First-principles data

Sn$_{4}$Ge$_{4}$Se$_{7}$S (space group No. 1) was studied in HSE06 (remark: doubtful: it includes the strain energy of another functional's geometry), where its excess enthalpy over a mechanical mixture of P21/c SnGeS$_{2}$ and P21/c SnGeSe$_{2}$ equals 1.803 meV atom⁻¹.